Computed values

## Ca2O8Zr3(100) slab [C2/m, No. 12], 10.5 Å thin film
HSE results
electron affinity: 0.69 eV